First-principles data

restructured clean m-HfO2(001) after adsorption of 0.9 HF molecules per nm², cell area 1.05 nm²
functional: rev-vdW-DF2//r²SCAN+rVV10
modification-induced vacuum level shift, measured against the potential deep inside the slab: 0.01 eV

wet-etch reaction in which aqueous HF2⁻ cleaves the P-O bond of PO(OH)2-OPO(OH)2 (a molecular model of phosphosilicate glass), microsolvated by 3 extra waters, 1 mol/L etchant, associative route
functional: PBE0-D3(BJ)/SMD//B3LYP-D4
remark: this method missed its lab check; the change with temperature is unreliable
common logarithm of the transition-state theory (TST) rate per bond per second in 1 molar etchant at 80 °C: -1.1

antipolar orthorhombic (Pbca) HfO2 doped with 3.12 cat.% Ba, charge-compensated by oxygen vacancies on 1.56% of the O sites, Hf31BaO63 SQS supercell, one configuration, matched to the polar phase's (001) plane at -2% biaxial strain, own lowest-energy orientation
functional: PBEsol
remark: not checked against measurements
minimum pseudocubic lattice parameter: 4.920 angstrom
intermediate pseudocubic lattice constant: 5.144 angstrom
longest pseudocubic lattice constant: 5.252 angstrom

F on O's site in amorphous In-Ga-Zn oxide (In:Ga:Zn = 2:1:3), at an O site originally bonded to In at 2.10 Å, In at 2.10 Å, Zn at 2.17 Å, In at 2.26 Å
functional: HISS
remark: a learned potential made the glass; not checked against measurements; one site in one model
(+/-) CTL below the CBM: -1.07 eV

bare W(110) slab, reaction Mo(CO)6 → Mo(CO)5* + CO* at a full inhibitor layer of trichloro(propyl)silane (bound by Si(nPr)Cl3 → SiC3H7* + 3 Cl*; 1.3 per nm²), less one molecule per cell,, supercell area of 1.48 nm²
functional: rev-vdW-DF2//r²SCAN+rVV10
remark: not checked against measurements; from a constrained structure, not a true saddle
E_TS − E(separated reactants): -5.29 eV
increase in TS energy caused by the inhibitor, relative to the uninhibited surface, each at its best site: -0.45 eV

Ti(CH3NCH2)(N(CH3)2)2Cp adsorbed on Si-terminated C49-TiSi2(021) (axes a < c < b)
functional: rev-vdW-DF2
remark: this method missed its lab check
formation energy taking Ti(s), CH4(g), NH3(g) and H2(g) as the reference states: 8.24 eV

N dopant at the O site of amorphous Ga-Zn-O with cation ratio Ga:Zn = 1:5, site: O, original coordination: 4 Zn (1.89, 1.94, 1.96, 2.19 Å)
functional: HSE06
remark: a learned potential made the glass; not checked against measurements, and a related check on crystals missed; a single hole may be bound too weakly; one site in one model
(+/0) CTL below the CBM: 0.87 eV
(0/-) CTL below the CBM: 0.88 eV
(+/0) CTL above the VBM: 1.71 eV
(0/-) CTL above the VBM: 1.70 eV

amorphous mixed oxide of indium, gallium and zinc in the atomic proportions 3:1:2, O atom (bonded to 3 In and 1 Zn; to 2 In and 1 Zn without the defect; 3.56 Å from the defect) at an O vacancy (charge 0; the missing O was bonded to 3 In and 1 Zn; nearest metals Zn at 1.6 Å, In at 1.9 Å, In at 2.5 Å, In at 2.9 Å and In at 3.1 Å)
functional: r2SCAN
remark: not checked against measurements; a learned potential made the glass; it may ionize in a larger cell; with the core hole its sign may differ
initial-state O 1s core-level binding energy shift relative to the O average in the defect-free film: 0.47 eV
O 1s binding energy shift without final-state effects, relative to the same atom in the absence of the defect: 0.39 eV

amorphous mixed oxide of indium, gallium and zinc in the atomic proportions 1:1:2, O atom (bonded to 2 Ga and 2 Zn; 3.05 Å from the defect) at an O vacancy holding one H (charge +1; as H on metal; the missing O was bonded to 1 In and 2 Zn; nearest metals Zn at 1.8 Å, In at 2.0 Å, Zn at 2.8 Å, Zn at 2.9 Å and Zn at 3.0 Å)
functional: LAK on r²SCAN geometries
remark: such values missed their lab check; a learned potential made the glass
nuclear quadrupole coupling constant C_Q of ¹⁷O: 2.77 MHz

gas-phase reaction SnMe3(Me-amd) → SnMe2(Me-amd) + Me, Me-amd: N,N'-dimethylacetamidinato
functional: ωB97M-V//PBE0-D3(BJ)
reaction enthalpy for bond cleavage at 298 K: 288.5 kJ/mol
Gibbs energy change on reaction at 298 K and 1 bar: 236 kJ/mol
Gibbs energy change on reaction at 500 K and 1 bar: 200 kJ/mol
Gibbs energy change on reaction at 700 K and 1 bar: 164 kJ/mol

bare Ru(0001) slab, reaction HfCp(NMe2)3 → Hf(C5H5)(NMe2)2* + NMe2* (HfCp(NMe2)3 = (cyclopentadienyl)tris(dimethylamido)hafnium) at a full inhibitor layer of butanethiol (bound by BuSH → C4H9S* + ½ H2; 5.7 per nm²), less one molecule per cell,, supercell area 1.57 nm², p_gas = 10 Pa
functional: transition-state theory on rev-vdW-DF2//r²SCAN+rVV10
remark: not checked against measurements; from a constrained structure, not a true saddle; the final products' energy is unknown; with estimated vibrations
log10(r_net / s⁻¹) per site at 150 °C, competing reactions neglected: -65.2
log10(r_net / s⁻¹) per site at 250 °C, competing reactions neglected: -54.1
log10(r_net / s⁻¹) per site at 350 °C, competing reactions neglected: -46.5

argutite (GeO2), carbon-on-oxygen substitution (C_{O})
functional: DD-RSH-CAM
zero-phonon transition energy for hole capture by the q = -1 defect: 3.17 eV
Franck-Condon shift d_FC for capture of a hole by a center of charge -1: 0.99 eV
average phonon energy for hole capture in charge state -1: 77 meV
lower limit of the Huang-Rhys parameter for hole capture at q = -1: 12.9
classical hole capture barrier (q = -1): 1.19 eV
photoluminescence peak energy for radiative recombination of a valence-band hole with the defect in charge state -1: 2.17 eV

SiHF3 on CsCl-structured RuSi(110), mixed Ru/Si termination
functional: rev-vdW-DF2
remark: a pose with a barely broken bond is lower; some starts fell apart, so it may be short-lived
maximum F-Si bond length within the adsorbate: 1.59 angstrom
Si-H bond length of the adsorbed species: 1.47 angstrom

monoclinic ZrO2 (P21/c), vacancy of Zr, charge -1, spin 1/2, about C1 symmetry, nucleus: O with 3 Zr at 2.06 to 2.11 Å, 2.89 Å from the atom with the most spin
functional: DD-PBE0 on HSE06 geometries
remark: the state is in doubt
isotropic hyperfine parameter a for ¹⁷O: -3.36 MHz
anisotropic ¹⁷O hyperfine coupling constant b (A∥ = a + 2b): -2.45 MHz
nuclear quadrupole coupling constant of ¹⁷O: 0.71 MHz
spin density integrated over the atom's Voronoi cell: 0.013 electrons

bare Mo(110) slab, reaction C2H5S* → C2H5* + S* at a full inhibitor layer of diethyl sulfide (bound by Et2S → C2H5S* + C2H5*; 2.6 per nm²), supercell area of 1.54 nm²
functional: r²SCAN+rVV10
remark: other bonds change too; the reference surface relaxed to a lower form
S–C separation at the saddle point for the bond that breaks: 2.26 angstrom
lower bound on the imaginary frequency of the transition state: 380 1/cm
ZPE correction to E_a: -0.05 eV

amorphous In-Ga-Zn oxide (In:Ga:Zn = 10:1:1), In atom (bonded to 5 O at 2.08 to 2.29 Å), defect-free, quenched sample 2
functional: LAK on r²SCAN geometries
remark: such values missed their lab check, which had only other elements; a learned potential made the glass
C_Q (e²qQ/h) of ¹¹⁵In: 126 MHz